When an O atom (bonded to 1 Ga and 3 Zn at 1.81 to 2.09 Å) in melt-quenched amorphous InGaZnO4 (quench rate 3 K/ps) (quenched, defect-free, sample ID 2) is calculated with HSE06 on r2SCAN geometries (remark: such values missed their lab check; a learned potential made the glass; the sign means little, as η is near 1), the NQCC C_Q for ¹⁷O is -3.36 MHz.